DFT results

AlCu<sub>3</sub>Ho<sub>3</sub>Si<sub>2</sub> in P-62m was studied in DFT-r2SCAN, where its formation energy from the elements equals -0.60 eV per atom.

Within r²SCAN+rVV10, KMoSe<sub>32</sub>Sn<sub>30</sub> in P1 is found to have an atomic volume of 27.1 Å³/atom.